Computed values

Formula  Symmetry  System  Functional  Remark  Emission width at 300 K (hole capture at charge 0) [eV]
InAl3As4  P-43m  aluminum-site tin (Sn_Al), ordered alloy  DD-RSH-CAM  a lower state may be missing; a charge may not be stable; this method missed its lab check on levels  0.25